{"formula": "V_Ga–2H near the a-Al₂O₃/a-InGa₃Zn₂O₈ interface", "case": "2.2 Å into the amorphous InGa3Zn2O8 from interface 1", "xc": "TASK", "remark": "one site in one model; shallow levels aren't counted", "stable charge with the Fermi level at the VBM of amorphous InGa3Zn2O8 [e]": 3, "stable charge with the Fermi level at the CBM of amorphous InGa3Zn2O8 [e]": -1}
{"formula": "initially bare anatase TiO2(101), after replacing 0.9 O per nm² by S", "case": "1.16 nm² cell", "xc": "r2SCAN+rVV10", "mean Bader charge before the modification (surface Ti bonded to 1 S of the added atoms) [e]": 2.31, "mean Bader charge after the modification (surface Ti bonded to 1 S of the added atoms) [e]": 2.22, "mean length of the intact back bonds to O before the modification (surface Ti bonded to 1 S of the added atoms) [Å]": 1.971, "mean length of the intact back bonds to O after the modification (surface Ti bonded to 1 S of the added atoms) [Å]": 1.955}
{"formula": "bare (100)-oriented TiN surface", "case": "ordered monolayer of the amine C8H19N (R-NH2 → RNH2*, R = octyl), 4.48 molecules per nm², 2 per cell", "xc": "optB88-vdW on rev-vdW-DF2 geometries", "remark": "not checked against measurements", "reaction energy per molecule (from the uncoated surface and the gas, negative if favourable) [eV]": -1.71}
{"formula": "clean Si(001)-2×1, calculated in a cell of four dimers", "case": "reaction SiHCl3(g) → SiHCl2* + Cl* (dissociative adsorption; the two halves go to the two atoms of one dimer) at whichever two nearby dimer atoms give the lowest path (bare Si and bare Si), 1.18 nm² cell", "xc": "transition-state theory on RPBE//r2SCAN+rVV10", "remark": "r2SCAN+rVV10 missed its lab check on barriers", "log10 of the rate of crossing the barrier in s⁻¹ (from the gas at 1 Torr, per free site, 400 °C)": -2.4, "log10 of the rate of crossing the barrier in s⁻¹ (from the gas at 1 Torr, per free site, 600 °C)": -1.6, "log10 of the rate of crossing the barrier in s⁻¹ (from the gas at 1 Torr, per free site, 800 °C)": -1.0, "log10 of the rate of crossing the barrier in s⁻¹ (from the gas at 1 Torr, per free site, 1000 °C)": -0.6}
{"formula": "dissociation of MoSF₃ into MoF₃ and S in the gas phase", "xc": "ωB97M-V//ωB97X-D3(BJ)", "remark": "not checked against measurements", "bond dissociation energy at 0 K [eV]": 3.62}
{"formula": "As on Ga's site near the interface of Al2O3 on As-terminated In0.5Ga0.5As(001)", "case": "8.3 Å into the In0.5Ga0.5As from interface 1, the upper As-terminated (001) face of In0.5Ga0.5As against Al2O3", "xc": "r2SCAN", "remark": "one site in one model; shallow levels aren't counted", "stable charge across the gap of In0.5Ga0.5As [e]": 1}
{"formula": "V_Si near the 4H-SiC/SiO₂ interface, SiO₂ on both polar faces", "case": "3.2 Å into the 4H-SiC from interface 1, the Si face, (0001), of 4H-SiC against SiO2, at a site bonded to 4 C", "xc": "HSE06", "remark": "one site in one model; this method missed its lab check", "vertical level above valence band of 4H-SiC (charge -1 to -2) [eV]": 2.56, "relaxation energy after the vertical transition (charge -1 to -2) [eV]": 0.44, "vertical level above valence band of 4H-SiC (charge -2 to -1) [eV]": 1.78, "relaxation energy after the vertical transition (charge -2 to -1) [eV]": 0.33, "mass-weighted displacement ΔQ between the charge states (-1/-2) [amu^½ Å]": 1.1}
{"formula": "gaseous InMe2(iPr)", "case": "name: isopropyldimethylindium", "xc": "binary-encounter-Bethe (BEB) theory on Hartree-Fock orbitals with an ωB97M-V threshold", "remark": "not checked against measurements", "total electron-impact ionization cross section at 70 eV [Å²]": 18.6, "total electron-impact ionization cross section at 100 eV [Å²]": 18.1, "total electron-impact ionization cross section at 200 eV [Å²]": 14.4, "total electron-impact ionization cross section at 500 eV [Å²]": 8.56, "total electron-impact ionization cross section at 1000 eV [Å²]": 5.22}
{"formula": "substitutional V on the Se site in freestanding monolayer 2H-WSe₂", "xc": "HSE06", "remark": "a hybrid suits the metal reservoir poorly; not checked against measurements", "formation energy when neutral (from bcc V and solid Se) [eV]": 3.28}
{"formula": "clean (110) facet of W", "case": "reaction Mo(cht)(CO)3 → C10H7MoO3* + H* (by C-H scission; Mo(cht)(CO)3 = tricarbonyl(cycloheptatriene)molybdenum) at a full inhibitor layer of acetylacetone (enol) (bound by Hacac → C5H7O2* + ½ H2; 2.7 per nm²), less one molecule per cell,, 1.48 nm² cell, gas at 10 Pa", "xc": "transition-state theory on rev-vdW-DF2//r2SCAN+rVV10", "remark": "not checked against measurements; assumes that the H is carried off; with estimated vibrations", "log10 of the net rate per site in s⁻¹, ignoring competing reactions (150 °C)": 4.2, "log10 of the net rate per site in s⁻¹, ignoring competing reactions (250 °C)": 4.1, "log10 of the net rate per site in s⁻¹, ignoring competing reactions (350 °C)": 4.1}
{"formula": "Hf(NMe2)4 adsorbed on 4H-SiC(0001), with one H on each top Si atom", "case": "coverage 1.02 per nm², intact", "xc": "r2SCAN+rVV10", "shortest nonbonded distance from adsorbate C to surface H [Å]": 2.78, "largest change in Hf-N bond length on adsorption [Å]": 0.012}
{"formula": "single gas-phase pair of neutral Be and Fe atoms", "case": "lowest electronic state found, relative to the separate atoms", "xc": "scalar-relativistic ωB97M-V", "remark": "not checked against measurements", "interaction energy (0.8 Å apart) [eV]": 45.34, "interaction energy (0.9 Å apart) [eV]": 26.97, "interaction energy (1 Å apart) [eV]": 16.72, "interaction energy (1.1 Å apart) [eV]": 10.85, "interaction energy (1.2 Å apart) [eV]": 6.952, "interaction energy (1.3 Å apart) [eV]": 4.421}